r²SCAN+rVV10 run on Ca2IrB (0001) in No. 160 finished: surface energy σ = 0.73 J/m^2
r2SCAN meta-GGA run on TmIr2 in Fd-3m, (100) surface, another cut finished: surface energy σ = 2.29 J/m^2
r²SCAN+rVV10 run on defect chalcopyrite CdIn2Se4 (102) finished: surface energy σ = 0.62 J/m^2
r2SCAN meta-GGA run on SrAl4 (110) in No. 139 finished: surface energy σ = 0.92 J/m^2
r²SCAN+rVV10 run on Pd2BiSe (20-21) in No. 187 finished: surface energy σ = 0.76 J/m^2
r2SCAN meta-GGA run on Y2CdIn (211) in No. 225 finished: surface energy σ = 1.12 J/m^2
r2SCAN meta-GGA run on SrZn (001) in No. 62 finished: surface energy σ = 0.56 J/m^2
r2SCAN meta-GGA run on Sr2ZnWO6 (101) in No. 87 (remark: may be polar) finished: surface energy σ = 1.71 J/m^2
r2SCAN meta-GGA run on Y3GaO (001) in No. 63 finished: surface energy σ = 1.14 J/m^2
r2SCAN meta-GGA run on SrLaPt8B2 (0001) in No. 191 finished: surface energy σ = 1.62 J/m^2
r2SCAN meta-GGA run on Nb3C (130) in No. 59 finished: surface energy σ = 2.60 J/m^2
r2SCAN meta-GGA run on YWN3 in C2/c, (110) surface finished: surface energy σ = 1.10 J/m^2
r2SCAN meta-GGA run on Ba3FeN3 (10-12) in No. 176 finished: surface energy σ = 0.57 J/m^2
r2SCAN meta-GGA run on Pb2ZrTiO6 (211) in No. 107 (remark: perhaps lowered by a distortion) finished: surface energy σ = 0.96 J/m^2
r2SCAN meta-GGA run on YWB4 (112) in No. 71 finished: surface energy σ = 1.51 J/m^2
r2SCAN meta-GGA run on Ca2Ge3O8 (021) in No. 12 finished: surface energy σ = 0.99 J/m^2